First-principles data

r²SCAN gives LaPd5CuSn (space group P4/mmm) a D_calc of 10.39 g cm⁻³, a decomposition energy ΔEd (compound minus competing phases) of 45 meV per atom, an atomisation energy per atom of 4.53 eV atom⁻¹ and a density of states at the Fermi level of 0.24 per eV per atom.

r²SCAN gives Cs₂B₃C₁₃ (space group No. 65) a D_calc of 2.75 g cm⁻³, an atomisation energy per atom of 6.72 eV atom⁻¹ and a density of states at the Fermi level of 0.152 per eV per atom.